According to Boltzmann equation in r2SCAN, K₆NaGeVO₈ (P1̄) has a mean fractional phonon linewidth at T = 300 K from r²SCAN Boltzmann transport calculations of 9.14 %.